First-principles data

Q: What does GGA-PBEsol give for Mg2STe in Pmc21?
A: The volume is 27 Å³ per atom.